Simulation summary

the reaction Ru(acac)3(g) + 11/6 Al(CH3)3(g) → Ru(s) + 11/6 Al(acac)(CH3)2(g) + 2/3 CH3CHO(g) + 11/4 C2H4(g) + 5/6 CO2(g) (acac: acetylacetonate) was studied in ωB97M(2) with measured sublimation enthalpies (remark: the same calculation in ωB97M-V missed its lab check), where its enthalpy change of the reaction at 298 K equals -2.66 eV. Within r2SCAN+rVV10, polar orthorhombic (Pca21) ZrO2 with Ca on 6.25% of the cation sites and compensating vacancies on 3.12% of the O sites ((001) film at +2% biaxial strain, one quasi-random Zr30Ca2O62 cell, single domain, axis 1 the long one and 3 along the polarization as counted from fluorite) (remark: the polar phase is strongly distorted; functionals disagree widely) is found to have an e33^clamped-ion of 0.42 C/m2 and an internal-strain part of the piezoelectric stress constant e33 of -2.27 C/m2. Within r2SCAN+rVV10, a perovskite-type SrTiO3/SrHfO3 superlattice with (001) interfaces (3 and 1 cation planes in turn, stress-free, space group Pc, pseudocubic axes a ≤ b) (remark: this method missed its lab check; functionals disagree on how polar it is; the cell is polar, so this may be a frozen ferroelectric's response; its symmetry isn't settled; omits the quantum motion that keeps real SrTiO3 non-polar) is found to have a polar soft-mode frequency ωSM along a of 23 1/cm, a soft-mode frequency (E ∥ b) of 23 1/cm, a soft-mode frequency ωs in the c direction of 156 1/cm, a fraction of the a-axis ionic permittivity due to the soft mode of 0.29, a relative weight of the soft mode in the phonon part of the permittivity (E ∥ b) of 0.29 and a soft-mode share of the c-axis lattice permittivity of 0.40. Within binary-encounter-Bethe (BEB) theory on G0W0 levels//ωB97X-D3(BJ), gaseous 1,2,4,5-C6H2F4 (name: 1,2,4,5-tetrafluorobenzene) (remark: not checked against measurements) is found to have a total electron impact ionisation cross-section at 70 eV of 14.7 Å², a total electron impact ionisation cross-section at 100 eV of 15.3 Å², a total electron impact ionisation cross-section at 200 eV of 13.3 Å², a total electron impact ionisation cross-section at 500 eV of 8.42 Å² and a total electron impact ionisation cross-section at 1000 eV of 5.27 Å². An O atom (neighbours Zn at 1.89 Å (which has 4 O), Zn at 1.91 Å (5 O), In at 2.10 Å (6 O); 3.59 Å from the defect) at an O vacancy with one H 3.3 Å away (charge -1; as H on metal; the missing O was bonded to 3 In and 1 Zn; the metals nearest to the vacant site are In at 1.7 Å, In at 2.1 Å, In at 2.5 Å, In at 2.7 Å and Zn at 3.7 Å) in amorphous In-Ga-Zn oxide (In:Ga:Zn = 3:1:2) was studied in HSE06 ΔSCF on r2SCAN geometries (remark: not checked against measurements; a learned potential made the glass; it may ionize in a larger cell; metals trap two of the electrons, and in HSE06 such forms are almost never as stable as charge +1; without the cell's charged background, about 0.2 eV higher per unit of positive charge), where its O 1s BE shift vs. mean O BE of the defect-free film equals -0.89 eV. Fe in place of Ti paired with a vacancy of O at the 180° domain wall on (110) in tetragonal PbTiO3 (with a and b clamped to SrTiO3, charge +1, defect at (0.5, 0.5, 0.5) and (0.5, 0.5, 0) of the non-polar parent's cell, one defect per 91 Å² of wall) was studied in r2SCAN on r2SCAN+rVV10 geometries (remark: not checked against measurements), where its DW migration barrier, defect-free, same wall area equals 0.353 eV. Within HSE06, a substitutional Ni impurity at the Y site in cubic yttrium(III) oxide (Ia-3, #206) (charge -2, spin 1/2, on the Y site with 6 O at a mean 2.28 Å, about C1 symmetry, nucleus: Ni with 3 O at 2.01 to 2.06 Å, part of the defect and with the most spin) is found to have an integrated spin magnetization in the atom's Voronoi volume of 1.020 electrons, a s-orbital spin population in the atom's PAW sphere of -0.002 electrons, a spin-up minus spin-down p occupation in the atom's PAW sphere of 0.004 electrons and a d-projected spin magnetization within the atom's PAW sphere of 1.047 electrons. An O vacancy holding one H (charge 0; as H on metal; the missing O was bonded to 2 In and 1 Zn; nearest metals In at 2.0 Å, Zn at 2.1 Å, In at 2.6 Å, Ga at 3.2 Å and Ga at 3.3 Å) in a-InGaZnO4 model prepared by cooling at 270 K/ps was studied in HSE06 (remark: not checked against measurements; a learned potential made the glass; it may ionize in a larger cell), where its energy relative to the average of the states with one more and one fewer electron (positive means this form is never stable) equals 0.99 eV. A Cl atom (bonded to Mo; one of 3 alike) of intact adsorbed MoCl5 on α-cristobalite SiO2(101) slab terminated by 2.4 Me3SiO and 2.4 OH groups per nm² of surface (coverage 0.61 per nm²) was studied in r2SCAN ΔSCF on r2SCAN+rVV10 geometries (remark: its lab check passed, but had no case like this; one of several forms of this termination; less sure, as electrons probably drifted into a level that the hole pulls down), where its Cl 2p3/2 BE (vs. E_vac of the adsorbate-free surface, one-point calibration to experiment) equals 204.28 eV. The reaction SnH4(g) + H* → SnH3* + H2(g) (exchange with a surface group; the two bonds swap partners) at a surface Sn atom next to Ge on H-passivated Ge(001)-(2×1) (2.56 nm² cell) was studied in rev-vdW-DF2//r2SCAN+rVV10 (remark: not checked against measurements), where its transition-state energy relative to the adsorbed state equals 1.00 eV, its energy of the transition state above the separated reactants equals 0.79 eV, its Ea,rev (from adsorbed products) equals 1.68 eV and its overall energy barrier including desorption (largest rise from any state to a later one) equals 1.00 eV. A substitutional Fe impurity at the Si site in zinc-blende Si0.5Ge0.5 (an ordered alloy, charge -1, spin 5/2, about Td symmetry, nucleus: Ge with 3 Si at 2.39 Å and 1 Fe at 2.43 Å, 2.43 Å from the atom with the most spin, mean of 4 alike) was studied in DD-PBE0 on HSE06 geometries (remark: the ground state is unsure; the isotropic part lacks core polarization), where its ⁷³Ge Fermi contact hyperfine interaction equals -5.19 MHz and its ⁷³Ge anisotropic hf coupling A_aniso (A∥ = A_iso + 2A_aniso) equals -1.00 MHz. one Cl atom on a free-standing trigonal prismatic (1H) MoS2 monolayer with one top-plane S atom removed (where it lands from above) was studied in r2SCAN+rVV10, where its ω_max of the guest (harmonic, fixed sheet) equals 267 1/cm, its 2nd highest harmonic wavenumber of the guest with the sheet frozen equals 257 1/cm and its 3rd highest guest harmonic frequency in the rigid-membrane approximation equals 178 1/cm.